Computed values

1. Ba2SrMg in P4mm, (110) surface, 9.0 Å film: r2SCAN+SOC (remark: doubtful: it includes the strain energy of another functional's geometry) γ<sub>surf</sub> 0.37 J m⁻²
2. Ba<sub>2</sub>LuWO<sub>6</sub> in No. 225: DFT-PBEsol volume 14.2 Å³ per atom
3. NaAlH4 in I41/a, neutral H vacancy, 60-atom cell: DFT-PBEsol net magnetic moment of the simulation cell (spin only) 1 μB, maximum local spin moment 0.056 μB
4. Y<sub>6</sub>PdIn<sub>2</sub> in No. 189, neutral native indium interstitial (In<sub>i</sub>), 27-atom supercell, referenced to the pure elements: DFT-r2SCAN defect formation energy -0.05 eV
5. Ba<sub>2</sub>AgO<sub>4</sub> in No. 139, (001) face, thickness t = 6.4 Å: DFT-r2SCAN avg. NN distance r<sub>NN</sub> 2.265 Å, film thickness t from the outermost nuclear positions 4.082 Å, shortest interatomic distance d<sub>min</sub> 2.041 Å
6. PdAg<sub>2</sub> in No. 62, (001) face, thickness t = 18.1 Å: HISS (remark: doubtful: it includes the strain energy of another functional's geometry) γ<sub>surf</sub> 0.96 J m⁻²
7. Zn<sub>5</sub>S<sub>2</sub>SeTe<sub>2</sub> in No. 8, (010) face, thickness t = 8.1 Å: r2SCAN+rVV10 ionization potential (IP) 5.85 eV
8. Nb<sub>12</sub>Fe<sub>2</sub>PdRu in No. 202: DFT-PBEsol density of electronic states g(E) within roughly 0.4 eV on either side of the Fermi level 0.868 states/eV per atom, ΔE<sub>mix</sub> vs. Pm-3 Nb<sub>6</sub>FeRu and Pm-3 Nb<sub>6</sub>FePd -6.690 meV per atom
9. YHf<sub>4</sub>Co<sub>5</sub> in No. 123, (110) face, thickness t = 8.9 Å: DFT-PBEsol density of electronic states g(E) within roughly 0.2 eV on either side of the Fermi level 0.671 states/eV per atom, maximum local spin moment 0.000 μB
10. Y<sub>2</sub>SiS in No. 141, (110) face, thickness t = 9.9 Å: DFT-PBEsol density of electronic states g(E) within roughly 0.2 eV on either side of the Fermi level 0.479 states/eV per atom
11. TiWB2 in Pmc21: DFT-r2SCAN lattice constant a 3.080 Å, lattice constant b 4.504 Å, c lattice constant 5.915 Å
12. Hf<sub>10</sub>NiPd in No. 12: SevenNet-0 (machine-learned potential) (remark: doubtful: it relaxed to a cell whose proportions differ from the given one's by over 8%) heat of formation -0.18 eV atom⁻¹